Computed values

| Formula | Space group | System | Method | Remark | Result |
|---|---|---|---|---|---|
| PtZrS4 | P2/m | +4.5% shear strain between [010] and [001] | MACE-MPA-0+D3(BJ) (machine-learned potential) | - | strain energy per atom 2.934 meV atom⁻¹; shear stress 1.025 GPa |
| Ti2ZrBa3O9 | P4mm | -3.6% biaxial strain in the (001) plane, other dimensions held | rigid-ion Morse (force field) | doubtful | strain energy per atom 48.94 meV atom⁻¹; mean in-plane stress (negative in compression) -17.89 GPa |
| Ir3Ru4Re | P3m1 | -1% biaxial strain in the (11-20) plane | MACE-MPA-0 (machine-learned potential) | - | strain energy per atom 6.291 meV atom⁻¹; mean in-plane stress (negative in compression) -7.215 GPa |
| Ba2Sn | Pnma | +4.5% uniaxial strain along [001], other dimensions held | DFT-PBE | - | strain energy per atom 9.787 meV atom⁻¹; uniaxial stress (+ tensile, − compressive) 1.544 GPa |
| ordered AlAs0.5P0.5 | R3m | +0.5% biaxial strain in the (11-20) plane | GFN1-xTB (tight binding) | - | strain energy per atom 0.448 meV atom⁻¹; mean in-plane stress (negative in compression) 0.657 GPa |
| CoPt2CrO4 | P-1 | +0.8% biaxial strain in the (010) plane | PET-OMat-S (machine-learned potential) | - | strain energy per atom 1.830 meV atom⁻¹; mean in-plane stress (negative in compression) 3.252 GPa |
| NaCl-type CdS | - | +4.5% biaxial strain in the (001) plane, other dimensions held | DFT-r2SCAN | - | strain energy per atom 39.34 meV atom⁻¹; mean in-plane stress (negative in compression) 6.376 GPa |
| GaAlP2 | P3m1 | +2% uniaxial strain along [1-100], other dimensions held | PET-OMAD-S (machine-learned potential) | - | strain energy per atom 3.434 meV atom⁻¹; uniaxial stress (+ tensile, − compressive) 2.718 GPa |
| Ga3InCd2O8 | R-3m | +1.2% biaxial strain in the (0001) plane | DFT-PBEsol | - | strain energy per atom 2.609 meV atom⁻¹; mean in-plane stress (negative in compression) 3.099 GPa |
| CsBSe3 | P21/c | -1% uniaxial strain along [010] | MACE-MPA-0+D3(BJ) (machine-learned potential) | - | strain energy per atom 0.174 meV atom⁻¹; uniaxial stress (+ tensile, − compressive) -0.194 GPa |
| ordered Sn0.25Si0.75C | P-43m | -1.6% uniaxial strain along [111] | GFN1-xTB (tight binding) | - | strain energy per atom 3.381 meV atom⁻¹; uniaxial stress (+ tensile, − compressive) -5.817 GPa |
| PtCu3 | C2/m | +4.5% shear strain between [100] and [010] | EAM (force field) | - | strain energy per atom 2.831 meV atom⁻¹; shear stress 1.706 GPa |
| Ga2MgGeN4 | I-4 | -1.5% biaxial strain in the (110) plane | PET-MAD-S 1.6 (machine-learned potential) | - | strain energy per atom 6.462 meV atom⁻¹; mean in-plane stress (negative in compression) -6.120 GPa |
| TaP | P-6m2 | -0.75% biaxial strain in the (11-20) plane | PET-OMat-S (machine-learned potential) | - | strain energy per atom 2.368 meV atom⁻¹; mean in-plane stress (negative in compression) -3.064 GPa |
| Zn2As2O7 | C2/m | +1% uniaxial strain along [010] | CHGNet 0.3.0 (machine-learned potential) | - | strain energy per atom 0.236 meV atom⁻¹; uniaxial stress (+ tensile, − compressive) 0.587 GPa |
| LiAg2 | Fd-3m | +1% biaxial strain in the (001) plane | MACE-MPA-0 (machine-learned potential) | - | strain energy per atom 0.693 meV atom⁻¹; mean in-plane stress (negative in compression) 0.534 GPa |